Task: estimate the HSE06-D3(BJ) on r2SCAN+rVV10 geometries result for a 5-layer stack of GaS in AbbA BccB AbbA BccB AbbA stacking (atomic planes listed from the bottom, A/B/C for anions and a/b/c for cations) (remark: not checked against measurements).
Answer: Δφ (electrostatic potential in vacuum, above minus below) 0.0 mV and out-of-plane polarization P_2D (positive upward) 0.000 pC/m

Task: estimate the HSE06-D3(BJ) on r2SCAN+rVV10 geometries result for a 5-layer stack of WSe2 in AbA CaC BcB AbA BaB stacking (sites lettered from the bottom, anions in capitals) (remark: not checked against measurements).
Answer: Δφ (electrostatic potential in vacuum, above minus below) 136.8 mV and out-of-plane polarization P_2D (positive upward) 1.211 pC/m

Task: estimate the rev-vdW-DF2 result for an antiparallel bilayer of H-WTe2 on H-MoTe2 midway between AbA BaB and AbA CbC stacking (stacking notation starts at the bottom, capitals mark anions, common in-plane lattice imposed on the layers) (remark: not checked against measurements).
Answer: Δφ (electrostatic potential in vacuum, above minus below) 37.4 mV

Task: estimate the rev-vdW-DF2 result for an antiparallel bilayer of GaS on H-MoTe2 midway between AbA BaaB and AbA CbbC stacking (stacking notation starts at the bottom, capitals mark anions, common in-plane lattice imposed on the layers) (remark: not checked against measurements).
Answer: Δφ (electrostatic potential in vacuum, above minus below) 6.3 mV

Task: estimate the HSE06-D3(BJ) on r2SCAN+rVV10 geometries result for a 3-layer stack of BN in Ab Bc Ab stacking (atomic planes listed from the bottom, A/B/C for anions and a/b/c for cations) (remark: not checked against measurements).
Answer: Δφ (electrostatic potential in vacuum, above minus below) 0.0 mV and out-of-plane polarization P_2D (positive upward) 0.000 pC/m

Task: estimate the HSE06-D3(BJ) on r2SCAN+rVV10 geometries result for a 5-layer stack of MoS2 in AbA BcB CaC AcA CaC stacking (atomic planes listed from the bottom, A/B/C for anions and a/b/c for cations) (remark: not checked against measurements).
Answer: Δφ (electrostatic potential in vacuum, above minus below) -103.1 mV and out-of-plane polarization P_2D (positive upward) -0.913 pC/m

Task: estimate the optB86b-vdW result for a bilayer of WSSe (Se-W-S from the bottom) on MoSSe (Se-Mo-S from the bottom) in AbA AcA stacking (sites lettered from the bottom, anions in capitals, strained to a common lattice) (remark: not checked against measurements).
Answer: Δφ (electrostatic potential in vacuum, above minus below) -1402.0 mV

Task: estimate the rev-vdW-DF2 result for antiparallel bilayer SnSe2 with AbC AcB stacking (4 GPa out-of-plane compression, bottom-to-top site notation, anions capitalized) (remark: not checked against measurements).
Answer: Δφ (electrostatic potential in vacuum, above minus below) 55.6 mV, interlayer shear phonon frequency with the layers treated as rigid 29.9 cm⁻¹, ω_LBM (rigid layers) 48.3 cm⁻¹ and ⟨φ⟩_top − ⟨φ⟩_bottom (layer averages of the electrostatic potential at the atoms) 62.5 mV

Task: estimate the optB86b-vdW result for a bilayer of PtSSe (S-Pt-Se from the bottom) on H-MoTe2 in AbA BcA stacking (stacking notation starts at the bottom, capitals mark anions, common in-plane lattice imposed on the layers) (remark: not checked against measurements).
Answer: Δφ (electrostatic potential in vacuum, above minus below) 176.9 mV, interlayer shear phonon frequency with the layers treated as rigid 21.1 cm⁻¹ and ω_LBM (rigid layers) 27.6 cm⁻¹

Q: What does rev-vdW-DF2 give for a bilayer of α-In2Se3-type Ga2S3 (fourfold side down) in AbBcA AcCbA stacking (atomic planes listed from the bottom, A/B/C for anions and a/b/c for cations) (remark: not checked against measurements)?
A: The Δφ (electrostatic potential in vacuum, above minus below) is -2778.2 mV.

Q: What does HSE06-D3(BJ) on r2SCAN+rVV10 geometries give for a parallel bilayer of PtSe2 on ZrS2 in AbC CaB stacking (stacking notation starts at the bottom, capitals mark anions, common in-plane lattice imposed on the layers) (remark: not checked against measurements)?
A: The Δφ (electrostatic potential in vacuum, above minus below) is 82.3 mV.

Q: What does HSE06-D3(BJ) on r2SCAN+rVV10 geometries give for 5L-WS2 in the AbA/BaB/AcA/BaB/AbA stacking configuration (atomic planes listed from the bottom, A/B/C for anions and a/b/c for cations) (remark: not checked against measurements)?
A: The Δφ (electrostatic potential in vacuum, above minus below) is 0.0 mV and the out-of-plane polarization P_2D (positive upward) is 0.000 pC/m.